PET-OMat-S (machine-learned potential) gives CuGaC4N4 (space group P-43m) a V/N of 20.1 Å3/atom. PET-OMat-S (machine-learned potential) gives ScHfZr3 (space group Cm) ((001)-plane biaxial strain: +0.8%) a strain energy per atom of 1.113 meV/atom and an average in-plane normal stress (+ tensile, − compressive) of 0.945 GPa. GFN1-xTB (tight binding) gives Ga2AlP3 (space group I-4m2) (biaxially strained by +1.5% in the (001) plane, cell otherwise fixed) a strain energy per atom of 4.677 meV/atom and an average in-plane normal stress (+ tensile, − compressive) of 2.193 GPa. HSE06 predicts that CsRb2MgI5 (space group Immm) has a calculated band gap of 3.95 eV. r²SCAN gives BiTlF6 (space group R-3) ((10-10)-plane biaxial strain: +1.2%) a softest optical mode frequency at q = 0 (negative if unstable) of 54.39 cm^-1, a direction-averaged optical dielectric constant of 2.897 and an orientationally averaged refractive index in the long-wavelength limit of 1.702. PBEsol gives SrCu2Sn (space group R-3m) a V/N of 22.2 Å3/atom. r²SCAN predicts that LaCuS2 (space group P3m1) (at 1 GPa) has a lattice constant a of 4.082 angstrom, a unit-cell edge length c of 6.216 angstrom, a density of 4.934 g/cm³, a mean NN distance of 2.449 angstrom, a shortest bond length from Cu to its first coordination sphere of 2.275 angstrom and a maximum distance from Cu to its first-shell neighbors of 2.447 angstrom. Experimentally, LaCuS2 (monoclinic, P21/c) at ambient pressure has a density of 5.29 g/cm³ (single crystal, directly measured density). LDA gives BP (boron monophosphide) (space group P42/mnm) a calculated band gap of 0.31 eV. In the lab, BP (adamantine, F-43m) shows a band gap of 2.0 eV (300 K). r²SCAN predicts that CaAgI2Br (space group C2) has an average Ca-site bond length (8 nearest neighbors) of 3.348 angstrom. PET-OMAD-S+D3(BJ) (machine-learned potential) predicts that Y2Se2Te (space group Immm) has a B0 of 39 GPa. r2SCAN+D3(BJ)-ATM gives ScSb2S4Br (space group C2/m) a direction-averaged optical dielectric constant of 8.243 and an orientationally averaged refractive index in the long-wavelength limit of 2.871. LDA predicts that CoAu3 (space group R-3m) has an electronic density of states near the Fermi level (within about 0.2 eV) of 0.945 states/eV per atom, an average band velocity magnitude at EF of 3.632 10⁵ m/s, a near-EF spin polarization of -68.23 % and a largest single-site spin moment (m_max) of 1.755 Bohr magnetons.